Calculated properties

Within harmonic transition-state theory on rev-vdW-DF2, the reaction cyclo[CH2CH2CHCHCH]* → CpH* + H* on Al-terminated D023-ZrAl3(110) (remark: this method missed its lab check on barriers) is found to have a log10(k_f/s⁻¹) at 200 °C of 2.5, a log10(k_f/s⁻¹) at 300 °C of 4.4, a log10(k_f/s⁻¹) at 400 °C of 5.7 and a log10(k_rev/s⁻¹) at 300 °C, per site at unit coverages of 5.9.
Within harmonic transition-state theory on rev-vdW-DF2, the reaction Ni(acac)2* → Ni(CH3C(O)CC(CH3)O)(acac)* + H* on Al/Ni-terminated NiAl(110) precovered with 1.2 acac per nm² (1.64 nm² cell, acac: acetylacetonate) (remark: this method missed its lab check on clean surfaces' barriers; the barrier may be far too high, as the path may not begin at the reactant's lowest pose; may be too fast, as any rise to the separated fragments isn't counted) is found to have a log10(k_f/s⁻¹) at 200 °C of -8.7, a log10(k_f/s⁻¹) at 300 °C of -5.0 and a log10(k_f/s⁻¹) at 400 °C of -2.4.
the reaction CF3C(O)2CHC(CF3)O* → hfac* + O* on Rh(100) (hfac: hexafluoroacetylacetonate) was studied in harmonic transition-state theory on optB88-vdW//rev-vdW-DF2 (remark: the same calculation in rev-vdW-DF2 missed its lab check on barriers; the barrier may be too low, as DFT didn't follow the whole path), where its log10(k_f/s⁻¹) at 200 °C equals 9.3, its log10(k_f/s⁻¹) at 300 °C equals 10.0, its log10(k_f/s⁻¹) at 400 °C equals 10.5 and its log10(k_rev/s⁻¹) at 300 °C, per site at unit coverages equals 2.8.
Within harmonic transition-state theory on optB88-vdW//rev-vdW-DF2, the reaction Hf(CH3O)(MeCp)(CH3)* → Hf(CH3O)(CH3)* + (MeCp)* on Si-terminated HfSi(210) (axes b < c < a) (remark: the same calculation in rev-vdW-DF2 missed its lab check on barriers; the barrier may be too low, as DFT didn't follow the whole path; a much lower path may exist) is found to have a log10(k_f/s⁻¹) at 200 °C of -5.8, a log10(k_f/s⁻¹) at 300 °C of -2.4, a log10(k_f/s⁻¹) at 400 °C of 0.0 and a log10(k_rev/s⁻¹) at 300 °C, per site at unit coverages of 5.9.
Within harmonic transition-state theory on r2SCAN+rVV10//rev-vdW-DF2, N2O* → NO* + N* on Ru(0001) at a MeCp precoverage of 1.9 nm⁻² (1.59 nm² of surface per periodic cell) (remark: the same calculation in rev-vdW-DF2 missed its lab check on clean surfaces' barriers) is found to have a log10(k_f/s⁻¹) at 200 °C of 10.7, a log10(k_f/s⁻¹) at 300 °C of 11.1, a log10(k_f/s⁻¹) at 400 °C of 11.3, a log10(k_rev/s⁻¹) at 300 °C, per site at unit coverages of -8.5 and a decadic logarithm of the reactive sticking coefficient at 300 °C in the absence of blocking by the layer of 0.0.
C2H4* → CH2CH* + H* on Ir(100) was studied in harmonic transition-state theory on rev-vdW-DF2 (remark: this method missed its lab check on barriers), where its log10(k_f/s⁻¹) at 200 °C equals 11.2, its log10(k_f/s⁻¹) at 300 °C equals 11.4, its log10(k_f/s⁻¹) at 400 °C equals 11.6, its log10(k_rev/s⁻¹) at 300 °C, per site at unit coverages equals 6.4 and its log10 of the reaction probability per gas-surface collision at 300 °C equals 0.0.
WCl3* → WCl2* + Cl* on W(110) was studied in harmonic transition-state theory on optB88-vdW//rev-vdW-DF2 (remark: the same calculation in rev-vdW-DF2 missed its lab check on barriers; the saddle is mainly another motion than the bond's breaking), where its log10(k_f/s⁻¹) at 200 °C equals 8.5, its log10(k_f/s⁻¹) at 300 °C equals 9.3, its log10(k_f/s⁻¹) at 400 °C equals 9.8 and its log10(k_rev/s⁻¹) at 300 °C, per site at unit coverages equals 2.1.
Within harmonic transition-state theory on r2SCAN+rVV10//rev-vdW-DF2, the reaction MoH2Cp2* → MoH2(cyclo[CCHCHCHCH])(Cp)* + H* on Mo(321) precovered with 10.8 O per nm² (1.67 nm² of surface per periodic cell) (remark: the same calculation in rev-vdW-DF2 missed its lab check on clean surfaces' barriers; an adsorbate's ring lies on the surface, and has nearly left its metal; an adsorbed state may be short-lived; it may split as it lands; the barrier may be too low, as DFT didn't follow the whole path; the path may rise further; only an estimate, as no saddle converged; may be too fast, as any rise to the separated fragments isn't counted) is found to have a log10(k_f/s⁻¹) at 200 °C of 8.0, a log10(k_f/s⁻¹) at 300 °C of 8.8 and a log10(k_f/s⁻¹) at 400 °C of 9.4.
Within harmonic transition-state theory on rev-vdW-DF2, the reaction Hf(NH)Cl2* + H* → Hf(NH)Cl* + HCl* on Hf/N-terminated HfN(100) (remark: this method missed its lab check on barriers; the path's real top is probably higher; a lower minimum lies just before the saddle; only an estimate, as no saddle converged; a reactant or product has no intact minimum) is found to have a log10 k_fwd (s⁻¹ per site, unit coverages) at 200 °C of -16.8, a log10 k_fwd (s⁻¹ per site, unit coverages) at 300 °C of -11.5 and a log10 k_fwd (s⁻¹ per site, unit coverages) at 400 °C of -7.7.
the surface reaction cyclo[CH(SiCl3)CHCHCHCH]* → (C5H5)* + SiCl3* over the Si/Ti-terminated (0001) plane of Ti5Si3 was studied in harmonic transition-state theory on RPBE//rev-vdW-DF2 (remark: the program warned about an electronic state; only an estimate, as no saddle converged; further bonds break past the saddle), where its log10(k_f/s⁻¹) at 200 °C equals 6.2, its log10(k_f/s⁻¹) at 300 °C equals 7.5, its log10(k_f/s⁻¹) at 400 °C equals 8.4, its log10(k_rev/s⁻¹) at 300 °C, per site at unit coverages equals -10.6 and its log10 of the reaction probability per gas-surface collision at 300 °C equals -6.7.
the reaction Si3H8* → SiH3SiH2* + SiH3* on Si-terminated IrSi(011) (axes b < a < c) precovered with 8.9 Cl per nm² (1.57 nm² cell) was studied in harmonic transition-state theory on r2SCAN+rVV10//rev-vdW-DF2 (remark: the same calculation in rev-vdW-DF2 missed its lab check on clean surfaces' barriers; only an estimate, as no saddle converged), where its log10(k_f/s⁻¹) at 200 °C equals -15.7, its log10(k_f/s⁻¹) at 300 °C equals -10.6, its log10(k_f/s⁻¹) at 400 °C equals -6.9, its log10(k_rev/s⁻¹) at 300 °C, per site at unit coverages equals -30.7 and its decadic logarithm of the reactive sticking coefficient at 300 °C in the absence of blocking by the layer equals -23.9.
the reaction Ti(cyclo[CCHCHCHCH])(N(CH3)2)3* → Ti(N(CH3)2)3* + cyclo[CCHCHCHCH]* on Si/Ti-terminated C54-TiSi2(131) (axes a < b < c) was studied in harmonic transition-state theory on r2SCAN+rVV10//rev-vdW-DF2 (remark: the same calculation in rev-vdW-DF2 missed its lab check on barriers; an adsorbate's ring lies on the surface, and has nearly left its metal; the barrier may be too low, as DFT didn't follow the whole path), where its log10(k_f/s⁻¹) at 200 °C equals 7.9, its log10(k_f/s⁻¹) at 300 °C equals 9.0 and its log10(k_f/s⁻¹) at 400 °C equals 9.7.
the reaction Ti(N(CH3)2)2Cl2* → Ti(N(CH3)2)2Cl* + Cl* on Al-terminated Al3Ti(110) precovered with 2.9 CH3CH(CH2)CH3 per nm² (1.4 nm² of surface per periodic cell) was studied in harmonic transition-state theory on rev-vdW-DF2 (remark: this method missed its lab check on clean surfaces' barriers; the layer rearranges into a higher form than its reference, and a lower one may exist; the barrier may be too high, as the path starts above the reactants' lowest state; the search may have missed a lower arrangement of the layer; may be too fast, as any rise to the separated fragments isn't counted), where its log10(k_f/s⁻¹) at 200 °C equals 7.2, its log10(k_f/s⁻¹) at 300 °C equals 8.5 and its log10(k_f/s⁻¹) at 400 °C equals 9.4.
the splitting of adsorbed SiH3Cl into adsorbed SiH2Cl and one hydrogen adatom on Si-terminated TaSi2(10-12) with silicon predeposited at an areal density of 11.8 atoms/nm² (1.53 nm² of surface per periodic cell) was studied in harmonic transition-state theory on optB88-vdW//rev-vdW-DF2 (remark: the same calculation in rev-vdW-DF2 missed its lab check on clean surfaces' barriers), where its log10(k_f/s⁻¹) at 200 °C equals 6.2, its log10(k_f/s⁻¹) at 300 °C equals 7.2, its log10(k_f/s⁻¹) at 400 °C equals 7.9, its log10(k_rev/s⁻¹) at 300 °C, per site at unit coverages equals -1.3 and its log10 of the reaction probability per gas-surface collision at 300 °C equals -4.0.
Within harmonic transition-state theory on optB88-vdW//rev-vdW-DF2, the reaction MoI4* + SiI3* → MoI3* + SiI4* on Si-terminated Mo5Si3(110) (remark: the same calculation in rev-vdW-DF2 missed its lab check on barriers; close to its periodic image, so may depend on the cell's size; the saddle is only one stage's, and another may be higher; a much lower path may exist; DFT didn't follow the whole path) is found to have a log10 k_fwd (s⁻¹ per site, unit coverages) at 200 °C of -8.4, a log10 k_fwd (s⁻¹ per site, unit coverages) at 300 °C of -4.6 and a log10 k_fwd (s⁻¹ per site, unit coverages) at 400 °C of -2.0.